Calculations on TaTi2InB (P4/mmm) with PET-OMat-S (machine-learned potential) (remark: without LO-TO splitting) yield a highest Γ-point phonon frequency of 703 cm^-1.
Calculations on Al2Te5 (Cmc2_1) (biaxially strained by -1% in the (001) plane) with r2SCAN+D3(BJ) yield a lowest zone-center optical phonon frequency (negative if imaginary) of 17.89 cm^-1.
With optB88-vdW, we obtain for RbMgTlF4 (I4mm) a hole effective mass (harmonic mean over directions) of 1.234 m_0.
With GGA-PBEsol, we obtain for MgHfIr2 (Immm) an electronic DOS in a window of about ±0.4 eV centered on the Fermi energy of 0.216 states/eV per atom.
Calculations on TiSSe (P3m1) with r2SCAN+D3(BJ) yield a lowest zone-center optical phonon frequency (negative if imaginary) of 14.61 cm^-1.
With PET-OMat-S (machine-learned potential), we obtain for Zr2CoAs4 (P-4m2) a lowest zone-center optical phonon frequency (negative if imaginary) of 79.84 cm^-1.
With r2SCAN+D3(BJ), we obtain for Bi3SbSe6 (R3m) a conduction-band effective mass of 0.16 m_0.
With DFT-LDA, we obtain for InB3N4 (P-43m) (remark: doubtful: it includes the strain energy of another functional's geometry) a heat of formation of -0.51 eV per atom.